Calculated properties

## Al$_{5}$Co$_{2}$Rh$_{2}$Ru(010) surface in Cm, #8, 8.2 Å thin film
GAM results
density of electronic states g(E) within roughly 0.2 eV on either side of the Fermi level: 0.639 states/eV per atom

## LaNbO4 in P2/c
HSE06 results
a-axis length: 5.284 Å
unit-cell parameter b: 5.711 Å
c-axis lattice parameter: 5.475 Å
calculated density: 5.979 g/cm^3
average nearest-neighbour interatomic distance: 1.985 Å
lattice parameter β (conventional cell): 95.93 °
lab value: LaNbO4 (monoclinic, C2/c): density = 5.906 g/cm³ (powder, X-ray density, XRD unit cell)

## Na2HOBr in P21/m, (010) surface, 3.7 Å film
HSE06 results
vertical distance between the film's topmost and bottommost nuclei: 3.310 Å
shortest interatomic distance d$_{min}$: 0.956 Å

## VMoC in P3m1, neutral Mo vacancy, 27-atom cell
r²SCAN results
mean outward relaxation of the nearest neighbours around the defect: 0.030 Å
max. displacement of host atoms: 0.072 Å

## Ga$_{2}$PtIrBa in P4/nmm, #129, neutral point defect V$_{\mathrm{Ga}}$ (5-fold site), cell size N$_{atoms}$ = 30
HSE06 results
density of electronic states g(E) within roughly 0.4 eV on either side of the Fermi level: 0.404 states/eV per atom

## Al$_{3}$Pt$_{2}$ in P$\bar{3}$m1, #164, point defect Bi$_{\mathrm{Pt}}$, site fraction 1/12
r²SCAN results
substitution energy E$_{sub}$: 5.59 eV

## Ga5Al3P5As3 in P1, neutral Al-on-Ga antisite (site 4 of 5), 32-atom cell
CAM-B3LYP results
calculated widest DOS gap near the Fermi level E$_{F}$: 3.779 eV
calculated occupied-unoccupied gap: 3.779 eV

## SnTi$_{2}$ in P6$_{3}$/mmc, #194, point defect Hf$_{\mathrm{Ti}}$ (14-fold site), site fraction 1/24
vdW-DF2 results
density of electronic states g(E) within roughly 0.4 eV on either side of the Fermi level: 0.947 states/eV per atom

## PtFeTa$_{4}$ in P4/mcc, #124
r²SCAN results
density of electronic states g(E) within roughly 0.4 eV on either side of the Fermi level: 0.865 states/eV per atom

## Ge$_{5}$Te$_{6}$ in C2/m, #12, neutral point defect V$_{\mathrm{Ge}}$ (site 1 of 3), cell size N$_{atoms}$ = 33
HSE06 results
density of electronic states g(E) within roughly 0.4 eV on either side of the Fermi level: 0.473 states/eV per atom

## wurtz-stannite copper zinc silicon sulfide, point defect Sb$_{\mathrm{Cu}}$, site fraction 1/8
HSE06 results
a-axis length: 7.358 Å
unit-cell parameter b: 6.683 Å
c-axis lattice parameter: 6.240 Å
avg. dopant–NN distance (4 neighbors): 2.628 Å
per-atom volume change ΔV/V$_{0}$: 4.651 %

## AgCu2PS4 in Pmn21
PET-OMat-S (machine-learned potential) results
cell volume per atom: 18.8 Å3/atom

## Mo$_{4}$W$_{8}$V(10$\bar{1}$1) surface in R$\bar{3}$m, #166, 3.8 Å thin film
HSE06 results
E$_{vac}$ − E$_{F}$: 4.19 eV

## Al$_{5}$Ni$_{4}$Ru in P4/mmm, #123
r²SCAN results
a-axis length: 2.930 Å
c-axis lattice parameter: 14.10 Å
calculated density: 6.461 g/cm^3
average nearest-neighbour interatomic distance: 2.500 Å
shortest interatomic distance d$_{min}$: 2.485 Å

## zinc-blende ZnTe
r2SCAN+D4 results
formation enthalpy: -0.55 eV atom⁻¹
lab value: formation enthalpy = -120 kJ/mol (zincblende (B3), 298 K)

## Al$_{3}$GaN$_{4}$ in Cc, #9, point defect Zn$_{\mathrm{Ga}}$, site fraction 1/4
r²SCAN results
cell spin magnetic moment: 1 Bohr magnetons
largest local magnetic moment (spin contribution): 0.248 Bohr magnetons

## Co3NiCu2 in P-6m2
PBEsol results
incompressibility: 212 GPa

## beta-bismuth tantalate, point defect Gd$_{\mathrm{Ta}}$ (site 1 of 2), site fraction 1/4
HISS results
calculated occupied-unoccupied gap: 2.616 eV
cell spin magnetic moment: 7 Bohr magnetons
largest local magnetic moment (spin contribution): 6.901 Bohr magnetons

## MgCd3S2Se2 in Fmm2, As substituting for S, 1 in 8
r²SCAN results
cell spin magnetic moment: 1 Bohr magnetons
largest local magnetic moment (spin contribution): 0.394 Bohr magnetons

## Mg$_{2}$STe in R3m, #160, neutral point defect V$_{\mathrm{Mg}}$ (next to 3 S and 1 Te), 64-atom cell, chemical potentials of the pure elements
MS0 results
remark: doubtful: it includes the strain energy of another functional's geometry
ΔE$_{f}$: 4.63 eV

## MgFr$_{2}$F$_{4}$(100) surface in I4/mmm, #139, 6.3 Å thin film
PBEsol results
surface energy σ: 0.34 J m⁻²

## Ga$_{4}$TeS$_{3}$ in Cm, #8, free-standing 2D crystal, 2-layer slab
HISS+SOC results
calculated minimum vertical band gap: 2.193 eV

## Hg$_{3}$SSe$_{2}$ in Cm, #8, point defect In$_{\mathrm{Hg}}$ (next to 1 S and 3 Se), site fraction 1/18
PBEsol results
substitution energy E$_{sub}$: -0.46 eV

## TiCo6Al5 in Cmmm, (010) surface, 12.0 Å film
HSE06 results
density of electronic states g(E) within roughly 0.2 eV on either side of the Fermi level: 0.244 states/eV per atom